Compound, Symmetry, System, Theory, Calculated energy band gap [eV]
C2 Hf1 Si1, P6₃mc, -, DFT-HSE06, 1.8
γ′-tetranickel nitride, -, "(001) biaxial strain, ε = -1.2%", DFT (LDA), 0.0
AlSiCN, P3m1, at 8 GPa, DD-PBE0, 4.6
Cu1 Ir1 Ti1, Cmcm, at a pressure of 7.5 GPa, DFT-HSE06, 0.0